Simulation summary

Formula	System	Method	Remark	Bader charge on Si at the site of attack [e]	q$_{Bader}$(leaving O) [e]	Bader charge on the O atom of the molecule [e]	QTAIM charge of the transferred H atom [e]
amorphous phase of ZrSiO$_{4}$	reaction Si-O + H2O → Si-OH + H-O of one molecule with one Si-O bond, at one 1.62 Å bond picked for a low product, with the attacked Si bonded to 4 O, and the leaving O to 1 Si and 2 Zr at angles of 90° and 171° to the bond, in the product	r2SCAN+rVV10	a learned potential made the glass; other bonds change too; the attacked bond doesn't fully break	3.24	-1.47	-1.43	0.68